Within r2SCAN+rVV10, antimony cluster (n = 2) on a monolayer MoTe2 support (most stable three-dimensional or standing geometry) is found to have a shortest Sb-Sb distance in the cluster of 2.49 Å, a min. distance to a surface tellurium atom of 3.57 Å, a q_B(cluster) of -0.01 e, a sum of the Hirshfeld spin moments of the cluster atoms of 0.0 μB and an adhesion energy relative to the free cluster frozen in its supported geometry (positive = bound) of 0.31 eV.
Within r2SCAN+rVV10, a 5-atom antimony cluster supported on monolayer PtSe2 in the 1T phase (most stable three-dimensional or standing geometry) is found to have a shortest Sb-Sb distance in the cluster of 2.83 Å, a min. distance to a surface selenium atom of 2.76 Å, a q_B(cluster) of 0.40 e, a sum of the Hirshfeld spin moments of the cluster atoms of 0.3 μB and an adhesion energy relative to the free cluster frozen in its supported geometry (positive = bound) of 1.07 eV.